Computed values

1. orthorhombic BiSbS3 (Immm, No. 71), 4 GPa: r²SCAN near-Fermi-level density of states (DOS, window half-width ≈ 0.2 eV) 0.281 states/eV per atom
2. tetragonal Si5C (I-4m2, No. 119), [001] axis strained uniaxially by -2%: GGA-PBEsol near-Fermi-level density of states (DOS, window half-width ≈ 0.2 eV) 0.062 states/eV per atom
3. cubic Mn3Al (Fm-3m, No. 225): GGA-PBE (remark: not the ground state) near-Fermi-level density of states (DOS, window half-width ≈ 0.2 eV) 1.343 states/eV per atom, avg. Fermi velocity vF 1.533 10⁵ m/s, spin polarisation near the Fermi level 22.50 %, Hill-averaged shear modulus GH 89.76 GPa, VRH-averaged elastic modulus E 230.0 GPa, elastic stiffness constant C11 239.2 GPa
4. Tl (P63/mmc), -1% biaxial strain in the (0001) plane: GGA-PBEsol near-Fermi-level density of states (DOS, window half-width ≈ 0.2 eV) 0.410 states/eV per atom, avg. Fermi velocity vF 11.73 10⁵ m/s, mean in-plane stress σ∥ (positive = tensile) -0.646 GPa
5. hexagonal CdIn2SnO6 (P-6m2, No. 187), keeping the CdIn2GeO6 lattice: optB88-vdW near-Fermi-level density of states (DOS, window half-width ≈ 0.2 eV) 0.103 states/eV per atom
6. GeSn (Fm-3m): GGA-PBEsol near-Fermi-level density of states (DOS, window half-width ≈ 0.2 eV) 0.525 states/eV per atom, avg. Fermi velocity vF 13.37 10⁵ m/s, Hill-averaged shear modulus GH 20.42 GPa, VRH-averaged elastic modulus E 55.52 GPa, elastic stiffness constant C11 146.9 GPa, elastic stiffness constant C12 25.17 GPa
7. cubic MgLiSn (F-43m, No. 216): GGA-PBEsol near-Fermi-level density of states (DOS, window half-width ≈ 0.2 eV) 0.425 states/eV per atom, avg. Fermi velocity vF 8.394 10⁵ m/s
8. monoclinic PtPd2NiGe4 (Pm, No. 6), -4.5% (001) biaxial strain: GGA-PBEsol near-Fermi-level density of states (DOS, window half-width ≈ 0.2 eV) 0.361 states/eV per atom, total energy per atom referenced to zero strain 44.21 meV/atom, mean in-plane stress σ∥ (positive = tensile) -10.43 GPa